Computed values

Crystal, Symmetry, System, Method, Remark, Result
BeYBr, P-3m1, -, anisotropic Eliashberg theory in r2SCAN, -, anisotropic Migdal–Eliashberg critical temperature Tc calculated with r²SCAN 2.9 K
Ga2MgTe4, I-4, -, r2SCAN, -, mass per unit volume 4.90 g/cm^3; cohesive energy (E_coh) 2.95 eV atom⁻¹
HfPtBa2O6, Fm-3m, -, HSE06, -, magnetization M 0.00 μB per atom
Sn3Th5, P63/mcm, -, r2SCAN, -, rms Fermi velocity 3.80 10⁵ m/s
ZrBaTeO6, P312, temperature: 300, Boltzmann equation in PET-OMAD (on a structure that the potential relaxed and DFT didn't), -, thermal-conductivity-weighted median phonon mean free path at room temperature from the BTE with a machine-learning interatomic potential 15.0 nm
Bi2SrNa4, R-3m, -, HSE06, -, calculated minimum vertical gap between the valence and conduction bands 0.49 eV
SrBe3O4, P-62c, -, r2SCAN, without LO-TO splitting, highest optical phonon frequency at Γ 1004 cm⁻¹
ZnPtY2, Fm-3m, -, r2SCAN, -, formation enthalpy -0.84 eV atom⁻¹